Simulation summary

| formula | space group | method | result |
|---|---|---|---|
| In4As2S3 | P1 | r2SCAN+rVV10 | D_calc 4.70 g/cc; energy relative to competing phases 61 meV per atom; energy of cohesion 3.41 eV/atom |
| Li4FeNbSi2O11 | Pm | r2SCAN | D_calc 3.38 g/cc; energy of cohesion 5.43 eV/atom |
| HfFe2Co2Al8 | C2/m | r2SCAN | D_calc 5.77 g/cc; energy relative to competing phases 15 meV per atom; energy of cohesion 4.55 eV/atom; density of states at the Fermi level 0.42 per eV per atom |
| MoNb5Sb2 | P42/mcm | r2SCAN | D_calc 9.26 g/cc; energy relative to competing phases 11 meV per atom; energy of cohesion 5.67 eV/atom; density of states at the Fermi level 0.36 per eV per atom |